First-principles data

1. (112) twin boundary in TiSi$_2$ with the C54 structure, a < b < c setting: r²SCAN nearest-neighbour Si–Si spacing (minimum) 2.33 Å, shortest Si-Ti contact 2.49 Å, nearest-neighbour Ti–Ti spacing (minimum) 2.97 Å
2. Si (Fd$\bar{3}$m), tensile axis [100], superimposed isotropic tension held at 2 GPa, remaining stresses relaxed, with the hydrostatically expanded crystal as the stress and strain reference: r²SCAN shortest Si–Si bond length at peak stress among bonds present in the unstrained crystal 2.56 Å, d$_{max}$(Si–Si) at peak stress over the neighbour pairs of the undeformed lattice 2.56 Å
3. the (312) twin boundary in C11b WSi2: r²SCAN nearest-neighbour Si–Si spacing (minimum) 2.44 Å, shortest Si-W contact 2.43 Å, nearest-neighbour W–W spacing (minimum) 3.11 Å